{"formula": "Hf1 Mg1 N2", "sg": "I41/amd", "xc": "SG4", "formation energy [eV/atom]": -1.5}